Simulation summary

Calculations on monoclinic Ca<sub>2</sub>VNi<sub>3</sub>O<sub>8</sub> [P2/c, monoclinic] with PBE+U yield a heat of formation of -2.09 eV per atom. With DFT-PBEsol, we obtain for tetragonal Pt<sub>6</sub>ZnSn [P4/mmm, tetragonal] (remark: doubtful: it includes the strain energy of another functional's geometry) a heat of formation of -0.37 eV per atom. With DFT-PBEsol, we obtain for orthorhombic NbW<sub>3</sub>O<sub>8</sub> [C222, orthorhombic] a heat of formation of -2.08 eV per atom. With DFT (LDA), we obtain for rhombohedral ordered In<sub>0.5</sub>Al<sub>0.5</sub>N [R-3m, rhombohedral] (remark: doubtful: it includes the strain energy of another functional's geometry) a heat of formation of -0.87 eV per atom.